{"formula": "3C-silicon carbide", "sg": "F-43m", "case": "H–C defect pair (H_i–C_Si), 3C, Q = +1 e, C3v geometry", "xc": "r2SCAN meta-GGA", "minimum H-C bond distance at the defect in the 90-site cell with one k-point [angstrom]": 1.089, "⟨d(C–C)⟩ over 3 C neighbors of the defect C (90-site cell, single k-point) [angstrom]": 1.540, "total spin moment m_spin [μ_B]": 0}
{"formula": "gas-phase dissociative ionization e⁻ + Cu(nacnac)(N2) → Cu(nacnac) + N2⁺ + 2 e⁻", "case": "nacnac: N,N'-dimethyl-2,4-pentanediiminato", "xc": "r2SCAN-D4//ωB97X-D3(BJ)", "remark": "not checked against measurements", "thermochemical onset at 0 K [eV]": 16.48}
{"formula": "one Cl atom on suspended single-layer 1H-MoS2 with one upper-face S replaced by O", "case": "where it ends up when dropped from above", "xc": "HSE06-D3(BJ) on r2SCAN+rVV10 geometries", "total spin moment Ms [μ_B]": 1, "calculated band gap at Γ for a periodic sheet of 81 atoms [eV]": 1.36}
{"formula": "bare, unpassivated (10-10) AlN", "case": "Cl atom (in Cl3Si; bonded to Si; Cl-Si 2.07 Å; one of 2 alike) of the adsorbed product of the step Si2Cl6 → SiCl3* + SiCl3* (SiCl3 = trichlorosilyl), at a coverage of 1.08/nm²", "xc": "HSE06 ΔSCF on r2SCAN+rVV10 geometries", "remark": "its lab check passed, but had no case like this; the product may have lower forms", "EB(Cl 2p3/2) (adsorbate-free surface E_vac = 0, calibrated to one experimental line) [eV]": 204.23}
{"formula": "2H-molybdenum ditelluride", "case": "Ga dopant on a Mo site", "xc": "r2SCAN+rVV10 with HSE06 band edges", "remark": "not converged with the cell's size; a charge may not be stable; this method missed its lab check", "(+1/0) defect level above the top of the valence band [eV]": 0.41, "(+1/0) defect level below the bottom of the conduction band [eV]": 0.78}
{"formula": "a 4-atom In cluster on Rh(111)", "case": "lowest flat-lying form", "xc": "DFT (PBEsol)", "minimum In–In distance within the cluster [angstrom]": 3.07, "minimum distance to surface Rh atoms [angstrom]": 2.64, "total Bader charge of the cluster [e]": 1.40, "net spin magnetization of the cluster by Hirshfeld partitioning [μ_B]": 0.0, "cluster–support adhesion energy, E_adh (gas-phase cluster fixed in the adsorbed geometry as reference, positive for binding) [eV]": 9.77}
{"formula": "m-hafnium oxide", "case": "Sn–N defect pair (Sn_Hf–N_O), charge +1, on the O site with 3 Hf at 2.04 to 2.14 Å, atom: Sn with 6 O at 2.05 to 2.53 Å and 1 N at 2.11 Å, part of the defect", "xc": "r2SCAN meta-GGA", "ground-state partial charge on tin from Bader analysis [e]": 2.48}
{"formula": "baddeleyite (zirconia)", "case": "Sr–Cl defect pair (Sr_Zr–Cl_O), charge -2, spin 1/2, on the O site with 3 Zr at a mean 2.09 Å, about C1 symmetry, nucleus: Zr with 7 O at 2.05 to 2.27 Å, 5.57 Å from the atom with the most spin", "xc": "HSE06 hybrid DFT", "remark": "not checked against measurements", "e²qQ/h (⁹¹Zr) [MHz]": -26.1, "quadrupolar asymmetry parameter ηQ": 0.14}
{"formula": "gaseous Mg(tBu)2⁺", "case": "doublet, cation of: bis(tert-butyl)magnesium", "xc": "ωB97X-D3(BJ)", "ZPE [eV]": 6.517}
{"formula": "ZrC (zirconium carbide)", "sg": "Fm-3m", "case": "Mn dopant on a C site", "xc": "RPBE on r2SCAN geometries", "remark": "not checked against measurements", "solution energy of Mn relative to bulk Mn and diamond [eV]": 5.57}
{"formula": "otherwise clean GaN(11-20)", "case": "reaction Cl* + H* → HCl(g) (recombinative desorption) at two bonded surface atoms (Ga-Cl and N-H), 1.14 nm² cell", "xc": "HSE06-D3(BJ)//r2SCAN+rVV10", "remark": "not checked against measurements; other bonds change too", "ΔE to the non-interacting products (reaction energy) [eV]": 2.49, "E_rxn, adsorbed final state, no desorption [eV]": 2.03, "desorption energy of the gaseous product [eV]": 0.46}
{"formula": "non-crystalline Ga-Zn oxide of metal composition Ga:Zn = 5:1", "case": "Ga atom (neighbours O at 1.84, 1.85 and 1.86 Å; H at 1.58 Å; nearest metal Ga at 3.00 Å; 1.58 Å from the defect) at interstitial H (charge -1; as H on metal; nearest metals Ga at 1.6 Å, Zn at 1.9 Å, Ga at 3.0 Å, Ga at 3.2 Å and Ga at 3.2 Å)", "xc": "HSE06 ΔSCF on r2SCAN geometries", "remark": "not checked against measurements; a learned potential made the glass; usually not the lowest form at this charge; without the cell's charged background, about 0.2 eV higher per unit of positive charge", "Ga 2p chemical shift in binding energy, referenced to the average of all Ga sites in the defect-free film [eV]": 0.30}
{"formula": "V2N (divanadium nitride)", "sg": "P-31m", "case": "Ir dopant on a vanadium site", "xc": "PBEsol on r2SCAN geometries", "remark": "not checked against measurements", "heat of solution of iridium (references: bulk Ir and bulk V) [eV]": 2.74}
{"formula": "Ta at the coincidence interface of Cu(001) with TiN(001)", "case": "one solute atom per 0.83 nm², matched at 13:9 surface cells, rotated by 33.7°, TiN strained by 1.5% and 1.5%", "xc": "DFT (PBEsol)", "remark": "the same calculation in r2SCAN missed its lab check; an idealized interface, with no sites tried inside the TiN", "solute-induced change in the work of separation per solute atom in the Rice-Wang model, solute on the Cu side after fracture (negative = embrittling) [eV]": 1.73}
{"formula": "the Σ3 (111)[1-10] symmetric tilt grain boundary in fcc Ag", "case": "pulled along its normal at 0 K with the lateral lattice held, 12-site bicrystal 2.9 Å across at its narrowest with boundaries 14 Å apart, 450 eV cutoff, strain counted from the clean bicrystal's length, tension positive", "xc": "DFT (PBEsol)", "normal stress σ at a strain of 18% [GPa]": 15.5}
{"formula": "monolayer MoS2 with top-side S vacancies at one per 16 top S sites", "case": "etch step O2(g) → O (on 1 Mo and 1 S) + O (on 3 Mo) (O2 breaking its O-O bond), simulation cell of 1.40 nm²", "xc": "r2SCAN+rVV10", "remark": "charges from the smooth valence density", "QTAIM charge of the reacting Mo atom in the transition state [e]": 1.48, "QTAIM charge of the reacting S atom in the transition state [e]": -0.29}